First-principles data

r2SCAN run on CuIn3P2Te2 (No. 115) finished: volume per atom = 27.9 Å³ per atom
r2SCAN run on strontium nickel ruthenium germanide SrNiRuGe2 (No. 119) finished: volume per atom = 18.6 Å³ per atom
MACE-MPA-0 (machine-learned potential) run on zirconium nickel oxide Zr3NiO (No. 63), -1% (001) biaxial strain finished: volume per atom = 16.4 Å³ per atom
PBEsol run on rock-salt MgSe (Fm-3m) finished: volume per atom = 20.2 Å³ per atom
PBEsol run on calcium platinum oxide Ca6PtO8 (No. 225) finished: volume per atom = 13.8 Å³ per atom
r2SCAN run on aluminum scandium indium nitride AlScIn2N4 (No. 65) finished: volume per atom = 11.3 Å³ per atom
HSE06 run on Au2AgCuIn2 intermetallic (No. 115) finished: volume per atom = 21.3 Å³ per atom
HISS run on KRbLaYTe2S2 (No. 10) finished: volume per atom = 33.9 Å³ per atom
r²SCAN+D3(BJ) run on CaAg2GeS4 (No. 23), under uniaxial strain of +0.75% in the [100] direction finished: volume per atom = 21.3 Å³ per atom
r2SCAN run on hafnium molybdenum carbide HfMoC2 (No. 160) finished: volume per atom = 11.4 Å³ per atom
PET-MAD-S 1.6 (machine-learned potential) run on W3VSi2C6 (No. 156), pressurized to 5 GPa finished: volume per atom = 11.3 Å³ per atom
WC run on calcium bismuth oxide CaBi2O6 (No. 162) finished: volume per atom = 15.1 Å³ per atom